First-principles data

| Crystal | Space group | Case | lab value | Method | Result |
|---|---|---|---|---|---|
| tetragonal AuGaS2 | P42/m | in the AuAlS2 lattice | - | r2SCAN meta-GGA | shear modulus (VRH average) 7.76 GPa; E_VRH 19.85 GPa; elastic constant C11 21.27 GPa; elastic constant C12 1.85 GPa; elastic constant C13 12.36 GPa |
| orthorhombic Sc2Ni2Ge3 | Cmcm | - | - | DFT (PBEsol) | θD from the mean sound velocity 452.6 K |
| tetragonal Sc5Tl3 | P4/mmm | - | - | TM | density of electronic states g(E) within roughly 0.2 eV on either side of the Fermi level 1.183 states/eV per atom |
| cubic FeIr2Ge | Fm-3m | - | - | vdW-DF2 | calculated Eg 0.0 eV |
| Ti2Zr2CN3 | R-3m | - | - | r2SCAN meta-GGA | ρ 6.233 g/cc; average nearest-neighbor distance 2.210 Å; lattice parameter a 3.160 Å; c lattice constant 30.69 Å; mean bond length between the Ti site and its 6 nearest neighbours 2.174 Å |
| TaV3Cu4 | Pmm2 | - | - | r2SCAN meta-GGA | ΔHf 0.1 eV per atom |
| Cd2Ta2O7 | C2/m | on the lattice of Ca2Ta2O7 | unstrained Cd2Ta2O7 (Fd-3m): band gap = 3.35 eV | DFT (PBEsol) | calculated Eg 3.0 eV |
| tetragonal Au3TaSe4 | P-42m | - | - | DFT (PBEsol) | energy relative to the P-43m ordering 152.1 meV/atom |
| SrCaMg4Al4N8 | P1 | +2.25% biaxial strain in the (001) plane | - | r²SCANh | calculated lowest direct band-gap energy E_dir 3.587 eV |
| orthorhombic Au5In2 | Cccm | - | - | PET-OMat-S (machine-learned potential) | ΔHf -0.1 eV per atom |
| tetragonal PtCo3Al4 | P4/mmm | - | - | DFT-LDA | volume 12 Å3/atom |
| tetragonal Y2As | P4/nmm | - | - | DFT-LDA | volume 23 Å3/atom |